Calculated properties

According to r²SCAN, Pd₄Au₅Ga [C2/m] has a plasma energy of 5.49 eV, an rms electron group velocity at E_F of 8.28 ×10⁵ m/s, a ρλ of 14.5 ×10⁻¹⁶ Ω m², a lowest plasma frequency ω_p of 5.04 eV, a largest principal plasma frequency of 6.00 eV and a ρλ along the most favorable axis of 12.8 ×10⁻¹⁶ Ω m².